Calculated properties

Task: estimate the DFT-r2SCAN result for Ba3Sr4Ag2 in C2/m.
Answer: density of states at the Fermi energy 0.69 per eV per atom

Task: estimate the DFT-r2SCAN result for Ti2Pt4Zn3 in C2/m.
Answer: Ti 3d contribution to N(E_F) in states per eV per Ti atom 0.90, Pt 5d contribution to N(E_F) in states per eV per Pt atom 0.17 and Zn 3d contribution to N(E_F) in states per eV per Zn atom 0.010

Q: What does r²SCAN shifted to the HSE06 gap give for ZnAl2S4 in I-4?
A: The n_o(589 nm) is 2.26 and the refractive index for 589 nm light polarised parallel to the c-axis is 2.25.

Q: What does DFT-r2SCAN give for CuMg4O5 in C2/m?
A: The electron effective mass along b is 1.3 m₀ and the effective mass of electrons at an angle of 13° to [10−1] is 36 m₀.

Task: estimate the DFT-r2SCAN result for CuBaAs2 in Cmcm, #63.
Answer: ΔE_f -0.74 eV/atom

Task: estimate the r²SCAN+U shifted to the HSE06 gap result for MgNbMoO6 in P42nm.
Answer: n_o(589 nm) 2.69 and refractive index for 589 nm light polarised parallel to the c-axis 2.59

Task: estimate the DFT-r2SCAN result for AlZn3Ag in Cm, #8.
Answer: hyperbolic bandwidth 0.00 eV and average imaginary part of the interband relative permittivity (800–2500 nm) 73

Q: What does DFT-r2SCAN give for La2AgGa in P4/mmm?
A: The average Bader volume per La atom is 25.0 Å³, the average Bader volume per Ag atom is 29.9 Å³ and the average Bader volume per Ga atom is 29.1 Å³.

Q: What does DFT-r2SCAN give for CaCuAg in P21/c?
A: The elastic stiffness C44 is 25.3 GPa, the elastic stiffness C55 is 26.3 GPa, the elastic stiffness C66 is 14.5 GPa, the elastic stiffness C15 is -6.2 GPa, the elastic stiffness C25 is 3.8 GPa and the elastic stiffness C35 is 2.3 GPa.

Q: What does DFT-r2SCAN give for La2RuAl3 in P63/mmc?
A: The average Bader volume per La atom is 22.4 Å³, the average Bader volume per Ru atom is 28.7 Å³ and the average Bader volume per Al atom is 17.8 Å³.

Task: estimate the DFT-r2SCAN result for Na6CuCl8 in I4/mmm.
Answer: average volume per atom 22.9 Å^3/atom

Task: estimate the DFT-r2SCAN result for Ba2Pd4AgSn3 in P-4m2.
Answer: ratio of absorption cross-section to particle volume for a small sphere suspended in water at wavelengths of 400 to 700 nm 31 μm²/μm³ and ratio of absorption cross-section to particle volume for a small sphere suspended in water at wavelengths of 700 to 1350 nm 7.0 μm²/μm³

Q: What does r²SCAN with spin–orbit coupling give for clinopyroxene manganese metagermanate?
A: The MAE density is 0.072 MJ/m³ and the E_MCA is 0.027 meV per magnetic atom.
Measurements on MnGeO3 (orthopyroxene (enstatite type), Pbca) find a magnetic anisotropy constant of 0.0043 MJ/m³ (K1 within the (100) plane, antiferromagnetic state).

Task: estimate the DFT-r2SCAN result for Pt3Si in P21/m.
Answer: G 50.1 GPa, Young's modulus 139 GPa, Poisson ratio 0.39, crystallographic density D_x 17 g/cm³, bulk modulus (K) 206 GPa and A^U 0.94
Experimentally, Pt3Si (phase not stated) has a density of 17.549 g/cm³ (X-ray).

Task: estimate the r²SCAN+rVV10 result for C2H8AgClN2O4 in P21/c.
Answer: mean Bader charge on silver atoms 0.55 e, mean Bader charge on carbon atoms 0.33 e, mean Bader charge on oxygen atoms -1.05 e, mean Bader charge on nitrogen atoms -1.10 e, mean Bader charge on hydrogen atoms 0.24 e and mean Bader charge on chlorine atoms 3.28 e

Task: estimate the DFT-r2SCAN result for Ga2CuIrLa in P4/nmm, #129.
Answer: minimum copper–gallium bond distance d_min 2.49 Å, minimum iridium–gallium bond distance d_min 2.49 Å and minimum lanthanum–gallium bond distance d_min 3.25 Å